First-principles data

Cd₂AsCl [R-3m]; PBE; density of electronic states g(E) within roughly 0.2 eV on either side of the Fermi level: 0.208 states/eV per atom; average vF: 5.641 10⁵ m/s
Nb₃Mn₃Al₂ intermetallic [R3m]; PBE; density of electronic states g(E) within roughly 0.2 eV on either side of the Fermi level: 0.857 states/eV per atom; spin polarization near the Fermi level: -11.37 %; maximum local spin moment: 2.084 μ_B
Ta₃Sn intermetallic [Pm-3n], (001) biaxial strain, ε = -1.2%; PBE; density of electronic states g(E) within roughly 0.2 eV on either side of the Fermi level: 1.126 states/eV per atom; elastic strain energy: 5.358 meV atom⁻¹; direction-averaged in-plane stress σip (positive for tension): -4.126 GPa
ZrWSn2S4 [P-6m2], +2.25% biaxial strain in the (0001) plane; LDA (VWN); density of electronic states g(E) within roughly 0.2 eV on either side of the Fermi level: 0.369 states/eV per atom
GaInPSb [Pm], (001) biaxial strain, ε = -0.75%; LDA; density of electronic states g(E) within roughly 0.2 eV on either side of the Fermi level: 0.074 states/eV per atom
V₃Mn₃Sn₂ intermetallic [Pm], +2% strain applied along the [010] axis; LDA; density of electronic states g(E) within roughly 0.2 eV on either side of the Fermi level: 1.012 states/eV per atom; spin polarization near the Fermi level: 10.23 %; maximum local spin moment: 1.430 μ_B
vanadium tungsten carbide (VWC) [Pmn2₁], +1.6% strain applied along the [100] axis; revPBE; density of electronic states g(E) within roughly 0.2 eV on either side of the Fermi level: 0.533 states/eV per atom
lithium nickel palladium arsenide (Li₄NiPdAs₄) [C2/m], (001) in-plane biaxial strain of +1%, no out-of-plane cell relaxation; PBE; density of electronic states g(E) within roughly 0.2 eV on either side of the Fermi level: 0.195 states/eV per atom
V₃Sb₂Se₃ [P-62m]; PBEsol; density of electronic states g(E) within roughly 0.2 eV on either side of the Fermi level: 0.763 states/eV per atom; spin polarization near the Fermi level: 52.20 %; maximum local spin moment: 1.233 μ_B
NbMoS4 [P-6m2]; rev-vdW-DF2; density of electronic states g(E) within roughly 0.2 eV on either side of the Fermi level: 0.437 states/eV per atom
GeSi₃C₃Sn [Pmm2]; PBE+D3(BJ); density of electronic states g(E) within roughly 0.2 eV on either side of the Fermi level: 0.157 states/eV per atom
niobium tungsten sulfide (NbW₃S₈), 2D form, +1.2% uniaxial strain along the shortest lattice vector; GFN1-xTB (tight binding); density of electronic states g(E) within roughly 0.2 eV on either side of the Fermi level: 0.499 states/eV per atom; elastic strain energy: 1.125 meV atom⁻¹; 2D uniaxial stress σ (positive in tension): 1.069 N/m
Ir₇Pt intermetallic [Cmmm], (010) biaxial strain, ε = -1.2%; rSCAN; density of electronic states g(E) within roughly 0.2 eV on either side of the Fermi level: 0.938 states/eV per atom
barium manganese tin oxide (BaMn₂SnO₆) [P4/mmm]; r2SCAN; density of electronic states g(E) within roughly 0.2 eV on either side of the Fermi level: 0.211 states/eV per atom; spin polarization near the Fermi level: 91.45 %; maximum local spin moment: 3.139 μ_B
HfNbO4 [P-4m2], +1% biaxial strain in the (001) plane; rev-vdW-DF2 (remark: doubtful: the average over energy may be far from the value at the Fermi level itself, and can even change the other way); density of electronic states g(E) within roughly 0.2 eV on either side of the Fermi level: 0.651 states/eV per atom
lanthanum manganese aluminum oxide (La₂MnAlO₆) [P4/mmm]; PW91 (remark: doubtful); density of electronic states g(E) within roughly 0.2 eV on either side of the Fermi level: 0.198 states/eV per atom; spin polarization near the Fermi level: -40.56 %